DFT results

formula, space group, functional, result
K4 Na2 O6 Te1, P2_1/c, r2SCAN+SOC, valence-band spin splitting 0.00 meV; VB spin-splitting coefficient α 0.00 eV Å; conduction-band spin splitting 0.00 meV; spin-splitting strength α in the conduction band 0.00 eV Å
Pd1 Sn1 Y1, P-62m, r²SCAN, zz component of the Y electric-field-gradient tensor in its principal axis system -2.14 ×10²¹ V/m²; ηQ(Y) 0.91; zz component of the Sn electric-field-gradient tensor in its principal axis system 9.48 ×10²¹ V/m²; ηQ(Sn) 0.51